According to PET-OMAD-S (machine-learned potential), Nb2Mo2Se5S (No. 6) ((001) biaxial strain, ε = +0.8%) has an energy relative to the unstrained cell of 0.960 meV/atom and a mean in-plane stress, positive in tension of 1.037 GPa. According to MACE-MPA-0 (machine-learned potential), FeCoPtNi intermetallic (No. 47) (+1.5% [010] uniaxial strain) has an energy relative to the unstrained cell of 1.362 meV/atom and a uniaxial stress, positive in tension of 2.278 GPa. According to rigid-ion Morse (force field), ZnSc2O4 spinel ((001) biaxial strain, ε = -2%) has an energy relative to the unstrained cell of 7.873 meV/atom and a mean in-plane stress, positive in tension of -5.460 GPa. According to PBEsol, a 2D sheet of Al2TeSe (under an in-plane biaxial strain of +1%) has an energy relative to the unstrained cell of 1.542 meV/atom and a mean in-plane stress, positive in tension of 0.791 N/m. At the GFN1-xTB (tight binding) level, Ga8P7As (No. 216) ((111) biaxial strain, ε = +0.75%) shows an energy relative to the unstrained cell of 1.104 meV/atom and a mean in-plane stress, positive in tension of 1.056 GPa. At the LDA level, orthorhombic indium(II) sulfide (shear strain of +4.5% between the [100] and [001] directions) shows an energy relative to the unstrained cell of 1.877 meV/atom and a shear stress of 0.654 GPa. According to SevenNet-l3i5 (machine-learned potential), CoNi2Cu2 (R3m) (+1% biaxial strain in the (0001) plane, other dimensions held) has an energy relative to the unstrained cell of 3.277 meV/atom and a mean in-plane stress, positive in tension of 4.536 GPa. According to PET-MAD-S 1.6 (machine-learned potential), AuBiNb2O6 (Pmm2) (-4.5% biaxial strain in the (100) plane) has an energy relative to the unstrained cell of 25.58 meV/atom and a mean in-plane stress, positive in tension of -7.204 GPa. At the PET-OMat-S (machine-learned potential) level, LuBa2Cu3O6 (P4/mmm) (+2.4% uniaxial strain along [001]) shows an energy relative to the unstrained cell of 2.498 meV/atom and a uniaxial stress, positive in tension of 2.178 GPa. At the PET-OMAD-S+D3(BJ) (machine-learned potential) level, In4GaAs3Sb2 (Cm) (+1.6% biaxial strain in the (010) plane) shows an energy relative to the unstrained cell of 4.295 meV/atom and a mean in-plane stress, positive in tension of 1.494 GPa. At the rev-vdW-DF2 level, CdCl2 (R-3m) (+1.5% biaxial strain in the (0001) plane) shows an energy relative to the unstrained cell of 1.709 meV/atom and a mean in-plane stress, positive in tension of 0.938 GPa. According to PET-OMat-S (machine-learned potential), NbW6 intermetallic (No. 69) (-1% [001] uniaxial strain) has an energy relative to the unstrained cell of 1.644 meV/atom and a uniaxial stress, positive in tension of -3.147 GPa. At the Stillinger-Weber (force field) level, CdS (cadmium(II) sulfide) (No. 186) ((10-10)-plane biaxial strain: +1%, cell clamped out of plane) shows an energy relative to the unstrained cell of 2.296 meV/atom and a mean in-plane stress, positive in tension of 1.474 GPa. According to MACE-MPA-0 (machine-learned potential), Cs2Tl2Br3Cl3 (Fmm2) (-1.6% uniaxial strain along [010]) has an energy relative to the unstrained cell of 0.744 meV/atom and a uniaxial stress, positive in tension of -0.391 GPa. According to PBE, LiH (lithium hydride) (No. 225) (shear strain of +5.4% between the [110] and [001] directions) has an energy relative to the unstrained cell of 3.560 meV/atom and a shear stress of 2.618 GPa. At the GFN1-xTB (tight binding) level, In2PAs (No. 160) (+1% [11-20] uniaxial strain) shows an energy relative to the unstrained cell of 0.458 meV/atom and a uniaxial stress, positive in tension of 0.546 GPa.